Computed values

1. rock-salt ZrS (Fm-3m): r2SCAN rigidity modulus 55.8 GPa, modulus of elasticity 148 GPa